Calculated properties

When zinc telluride in F-43m, cubic is calculated with HSE06 with spin-orbit coupling where it matters, at 300 K, the hole density-of-states effective mass (HSE06) is 0.73 m_0. When a Ti(10-11) contact to MoS2 monolayer is calculated with r2SCAN+rVV10 with HSE06 band edges (remark: the sheet didn't stay whole; this method failed a lab check: a barrier's change between two contacts, against spectra), the n-type Schottky barrier height is 0.991 eV and the p-type Schottky barrier height is 1.09 eV. We ran r2SCAN+rVV10 on Pt(001)/Ca-terminated CaSnO3(010) (remark: this method failed a lab check: a work of adhesion's change between two substrates) and found that its reversible work per unit area to separate the interface into two free surfaces is 1.44 J m⁻², its W_adh (upper limit 2 × metal surface energy) is 1.44 J m⁻² and its contact angle is 115 degrees. We ran r2SCAN+rVV10 on hexagonal BN(0001) on a SrGeTeO6(0001) substrate and found that its work per unit area to separate the interface into two free surfaces is 0.359 J m⁻², its minimum interfacial distance is 2.97 Å and its interface dipole potential is 0.243 eV. We ran r2SCAN+rVV10 on CdTe(110) on a Si(110) substrate, fit 3 and found that its work per unit area to separate the interface into two free surfaces is 1.22 J m⁻², its minimum interfacial distance is 2.49 Å and its interface dipole potential is -0.758 eV. We ran r2SCAN+rVV10 on Ta2Ni(101) on a Ta2Si(101) substrate and found that its work per unit area to separate the interface into two free surfaces is 6.52 J m⁻², its minimum interfacial distance is 2.38 Å and its work function of Ta2Ni minus that of Ta2Si is 0.352 eV. We ran r2SCAN+rVV10 with HSE06 band edges on P21/c HfO2(111) on I4/mmm XeF2(101) and found that its E_v(HfO2) - E_v(XeF2) is 1.22 eV and its E_c(HfO2) - E_c(XeF2) is 3.00 eV. We ran r2SCAN+rVV10 on La2Si2O7(011) on a CaTiO3(001) substrate and found that its work per unit area to separate the interface into two free surfaces is 0.999 J m⁻², its minimum interfacial distance is 2.05 Å and its interface dipole potential is -2.14 eV. When CoSi2(110) on a GdGaO3(100) substrate is calculated with r2SCAN+rVV10 (remark: this method failed a lab check: work of separation), the work per unit area to separate the interface into two free surfaces is 1.83 J m⁻². When Im-3m Ta(100) on P42/mnm ZnSb2O6(100) is calculated with r2SCAN+rVV10, the minimum interfacial distance is 1.90 Å and the interface dipole potential is -2.35 eV. We ran r2SCAN+rVV10 with HSE06 band edges on Sc4C3(100)/CaWO4(001) and found that its E_v(Sc4C3) - E_v(CaWO4) is 5.17 eV and its E_c(Sc4C3) - E_c(CaWO4) is 0.561 eV. We ran r2SCAN+rVV10 on rock-salt NbN(100) on a cubic TaN(100) substrate, fit 2 and found that its work per unit area to separate the interface into two free surfaces is 1.79 J m⁻², its minimum interfacial distance is 2.09 Å and its work function of NbN minus that of TaN is -0.233 eV. When Ag(111)/LiCl(110) is calculated with r2SCAN+rVV10 (remark: this method failed a lab check: a work of adhesion's change between two substrates), the reversible work per unit area to separate the interface into two free surfaces is 0.470 J m⁻², the W_adh (upper limit 2 × metal surface energy) is 0.474 J m⁻² and the contact angle is 128 degrees. We ran r2SCAN+rVV10 with HSE06 band edges on P-3m1 CaMg2As2(0001) on R-3m Bi2Se3(0001) and found that its E_v(CaMg2As2) - E_v(Bi2Se3) is 1.43 eV and its E_c(CaMg2As2) - E_c(Bi2Se3) is 3.05 eV. When Al(100) on a Fe3Si(100) substrate, fit 4 is calculated with r2SCAN+rVV10, the work per unit area to separate the interface into two free surfaces is 4.10 J m⁻², the minimum interfacial distance is 2.47 Å and the work function of Al minus that of Fe3Si is 0.104 eV. We ran r2SCAN on the BeSb/a-Al2O3 interface (remark: a learned potential made the glass; this method failed a lab check: effective work function on HfO₂) and found that its Φ_m,eff is 3.89 eV. We ran r2SCAN+rVV10 on YGa2(11-20) on a Ge2As2Te5(0001) substrate (remark: this method failed a lab check: work of separation) and found that its work per unit area to separate the interface into two free surfaces is 0.939 J m⁻². We ran r2SCAN+rVV10 on TbHg(100) on a BiInO3(110) substrate and found that its minimum interfacial distance is 2.08 Å and its interface dipole potential is -0.601 eV. When CdZnTe2(110) with a Lu3Si5 overlayer is calculated with r2SCAN, the interfacial energy is 0.240 J m⁻². When P4/mmm CoPt(101) on P21/c La2Si2O7(001) is calculated with r2SCAN+rVV10 (remark: this method failed a lab check: work of separation), the work per unit area to separate the interface into two free surfaces is 1.19 J m⁻². When a hexagonal La(0001)/CsPbF3(110) Schottky contact is calculated with r2SCAN+rVV10 with HSE06 band edges (remark: this method failed a lab check: a barrier's change between two metals on one substrate), the n-type Schottky barrier height is 1.07 eV and the p-type Schottky barrier height is 1.69 eV. We ran r2SCAN+rVV10 on BaMg2P2(0001) on a KGa3(110) substrate and found that its work per unit area to separate the interface into two free surfaces is 0.828 J m⁻², its minimum interfacial distance is 2.59 Å and its interface dipole potential is 0.275 eV. We ran r2SCAN+rVV10 on I4/mcm CuAl2(110) on R-3m PdCoO2(01-15) and found that its work per unit area to separate the interface into two free surfaces is 3.84 J m⁻², its minimum interfacial distance is 1.76 Å and its work function of CuAl2 minus that of PdCoO2 is 0.186 eV. When P63/mmc Zr(10-11) on Cmcm HfGe2(001) is calculated with r2SCAN+rVV10, the work per unit area to separate the interface into two free surfaces is 3.81 J m⁻², the minimum interfacial distance is 2.65 Å and the work function of Zr minus that of HfGe2 is -0.342 eV.